Computed values

## SrRh2As2 [I4/mmm], (105) surface
DFT (r2SCAN) results
electron work function: 3.27 eV

## (0001)-oriented Cs2Li2As surface [R-3m]
r2SCAN+rVV10 results
electron work function: 2.58 eV

## (10-1)-oriented Zr2IrZn surface [P21/m]
DFT (r2SCAN) results
electron work function: 3.75 eV

## La2ScSi2 [P4/mbm], (111) surface
r2SCAN+rVV10 results
electron work function: 3.52 eV

## (210)-oriented L21 Co2MnGa surface
DFT (r2SCAN) results
electron work function: 4.31 eV

## EuMg2Ag [Cmcm], (041) surface
DFT (r2SCAN) results
electron work function: 3.01 eV

## (211)-oriented ZrWMo surface [Imma]
DFT (r2SCAN) results
electron work function: 3.92 eV

## Mg2IrCu3 [R-3m], (02-21) surface
DFT-PBEsol results
electron work function: 4.26 eV

## Ho5Tl3 [P63/mcm], (10-12) surface
DFT (r2SCAN) results
electron work function: 3.71 eV

## (010)-oriented HfZr2Rh3 surface [Cmcm]
r2SCAN+rVV10 results
electron work function: 4.04 eV

## (010)-oriented TiNbSn surface [Cmcm]
DFT (r2SCAN) results
electron work function: 3.86 eV

## (211)-oriented In8Se surface [I4/mmm]
DFT (r2SCAN) results
electron work function: 4.28 eV

## (111)-oriented Ti2MoIr surface [Fm-3m]
DFT (LDA) results
electron work function: 4.00 eV

## (111)-oriented B2 ScIr surface
r2SCAN+rVV10 results
electron work function: 3.86 eV

## (151)-oriented Mn5Ir surface [Cmmm]
DFT (r2SCAN) results
electron work function: 4.41 eV

## Sc5Te4 [I4/m], (310) surface
r2SCAN+rVV10 results
electron work function: 3.19 eV